First-principles data

tetragonal Ti4H5 (No. 111) by GGA-PBEsol → density of states within about 0.2 eV of the Fermi level 0.577 states/eV per atom